First-principles data

r2SCAN meta-GGA gives Mn diffusion along the Σ9 (114)[1-10] symmetric tilt grain boundary in fcc Cu (remark: this method missed its lab check; may depend on the cell's width) a change in diffusion activation energy from bulk to boundary (direction of lowest activation energy) of -0.32 eV and a minimum Q_gb plus segregation energy, relative to lattice diffusion of -0.61 eV. RPBE predicts that Mn transport along the coincidence interface of Cu(111) with β-Si3N4(0001) (9:1 lattice match, 0° rotation, strains of -0.3% and -0.3% in Si3N4) (remark: the same calculation in r2SCAN missed its lab check; an idealized interface) has a change in diffusion activation energy from bulk to boundary (direction of lowest activation energy) of 0.00 eV. DFT (PBEsol) gives S diffusion along the coincidence interface of Cu(111) with Al-terminated α-Al2O3(0001) (matched at 13:4 surface cells, rotated by 13.9°, Al2O3 strained by -4.2% and -4.2%) (remark: the same calculation in r2SCAN missed its lab check; an idealized interface; metastable, as the host can rebuild around the defect; the cell's two interfaces act on each other across the thin layer) a change in diffusion activation energy from bulk to boundary (direction of lowest activation energy) of -0.32 eV and a minimum Q_gb plus segregation energy, relative to lattice diffusion of -1.34 eV.